Calculated properties

| compound | space group | system | functional | remark | result |
|---|---|---|---|---|---|
| Au<sub>4</sub>CuInSn<sub>6</sub> | No. 1 | neutral missing Sn atom (v<sub>Sn</sub>) (next to 4 Au and 2 Cu), supercell size: 24 atoms, reference: pure elements | HSE06 | doubtful: it includes the strain energy of another functional's geometry | E<sub>form</sub> 1.25 eV |
| GdNiO3 | Pnma | (100) surface, 10.9 Å film | PBEsol | - | total magnetic moment per atom 1.40 μB/atom |
| GeSb<sub>2</sub>SeTe<sub>3</sub> | No. 6 | atomically thin sheet, 1L | r2SCAN+rVV10 | - | E<sub>form</sub> -0.08 eV atom⁻¹ |
| Cu2ZrS3 | - | Se substituting for S (next to 2 Cu and 2 Zr) in a sheet, 1 in 18 | HSE06 | - | computed widest band gap in the vicinity of the Fermi level 1.494 eV; computed energy separation between the highest filled and lowest empty states 1.494 eV |
| KLi<sub>2</sub>Sb | - | (010) slab, with a thickness of about 14 Å, orientation given in the ordered crystal's own axes | TM | - | VBM depth below vacuum 3.05 eV |
| V2Pd2C | R-3m | (10-11) surface, 9.8 Å film | HSE12s | - | DOS within ~0.2 eV of E<sub>F</sub> 0.579 states/eV per atom |
| W<sub>2</sub>RhCo | No. 139 | Ni dopant on a Rh site (Ni<sub>Rh</sub>), 1 of 8 replaced | r2SCAN | - | DOS within ~0.4 eV of E<sub>F</sub> 0.572 states/eV per atom |
| Sc<sub>2</sub>Nb<sub>2</sub>Fe<sub>2</sub>SiGe<sub>3</sub> | No. 8 | - | PBEsol | - | cell volume per atom 15.5 Å3/atom |